[DD-RSH-CAM with spin-orbit coupling] trigonal MgSnO3 (P-31c): calculated DD-RSH-CAM Eg(min. direct) − Eg(fundamental) = 0.00 eV
[r²SCAN+rVV10] tetragonal Ba3ScRhAsO4 (P4/nmm): density ρ = 6.25 g/cm^3, crystal binding energy relative to isolated atoms = 5.81 eV per atom, density of states at the Fermi level = 0.182 per eV per atom
[r2SCAN meta-GGA] Hf5In2B8 (Immm): magnetic moment per atom = 0.0 μB/atom
[r2SCAN meta-GGA] orthorhombic YbRhGaGe(001) slab (Pnma) (remark: on (001), nearest to Ga and Yb): kinetic barrier to dissociative adsorption of H2 gas with the r2SCAN meta-GGA = 0.08 eV, r2SCAN E_act for H2_ads dissociation = 0.24 eV, r2SCAN TS energy for H2 dissociation relative to the gas-phase molecule and clean surface = 0.08 eV
[the study of a defect in HSE06 (with r²SCAN's lattice and size correction)] monoclinic Cs2W2O7 (P21/c), fluorine atom occupying an oxygen lattice site (F_O): dopant donor ionisation energy from the conduction-band edge calculated with HSE06 = 0.81 eV, HSE06 trap depth of the deepest defect level, relative to the nearest band edge = 0.81 eV
[r²SCAN+rVV10] monoclinic Pt2Sb3Te (Pm): K0 = 112 GPa
[r²SCAN+rVV10] TlBa6Ru4NbO18 (P-3m1), face: (0 0 1): surface energy weighted by Wulff facet area fractions = 0.52 J m-2, surface area fraction of the dominant form on the equilibrium crystal shape = 65 %, equilibrium morphology flatness = 3.64, equilibrium crystal shape (ECS) elongation = 1, equilibrium morphology sphericity = 0.69, E_f of a 5 nm nanoparticle = -2.191 eV per atom
[r2SCAN meta-GGA] monoclinic Al2TiO5(10-1) slab (C2/c): E_vac − E_VBM = 7.8 eV
[HSE06, as a correction to r²SCAN] triclinic ordered Ba0.5Sr2.5VO8As(010) slab (P-1) (remark: about 2.4 eV more on a face of like energy): depth of the HSE06 conduction band minimum below the vacuum level = 0.19 eV, HSE06 depth of the valence band maximum below the vacuum level = 5.70 eV
[r2SCAN meta-GGA] RuOsSi4 (Cmce): E_f = -0.5 eV per atom
[r2SCAN meta-GGA] NiAl2O4 (Imma), (001) surface: surface formation energy = 1.7 J m-2
[r²SCAN+U] triclinic K18Ni10Sn11O40 (P1): K0 = 99 GPa
[SCAN] trigonal TiRu2OsAl2 (P-3m1): density ρ = 10.10 g/cm^3, density of states at the Fermi level = 0.68 per eV per atom
[r2SCAN meta-GGA] rhombohedral TlInSe2 (R-3m), neutral indium monovacancy (V_In), In-rich: ΔEf = 3.1 eV
[r2SCAN meta-GGA] cubic Y2Co2O7 (Fd-3m): formation energy ΔEcp relative to the most competing phases = 21 meV per atom
[r²SCAN+rVV10] rhombohedral Ca3C16Br2 (R-3m): K0 = 117 GPa